* InGaZnO4 in a low-density amorphous state at 5.24 g/cm³, In atom (bonded to 6 O; to 5 O without the defect; 2.57 Å from the defect) at an O vacancy holding two H (charge +2; as one H on metal and a hydroxyl; the missing O was bonded to 2 Ga and 1 Zn; nearest metals Ga at 1.9 Å, Ga at 1.9 Å, Zn at 2.6 Å, In at 3.6 Å and Ga at 3.8 Å): DFT (r2SCAN) (remark: not checked against measurements; a learned potential made the glass; without the cell's charged background, about 0.2 eV higher per unit of positive charge; with the core hole its sign may differ) In 1s XPS binding energy shift (initial-state approximation) referenced to the mean of all In sites in the defect-free film 0.13 eV, initial-state indium 1s core-electron binding energy minus that of the same atom without the defect 0.16 eV